DFT results

FrRbAg2Te2 (#164), under 3 GPa pressure
functional: HLE16
calculated band gap Eg: 1.82 eV

SrCd2O3 (#71), fixed SrZn2O3 cell
functional: DD-RSH-CAM
calculated band gap Eg: 2.47 eV

Zr2TaMo3 (#10)
functional: HSE06 hybrid DFT
calculated band gap Eg: 0.00 eV

CsAgO2 (C2/c)
functional: GW (G0W0 from r²SCAN)
calculated band gap Eg: 3.44 eV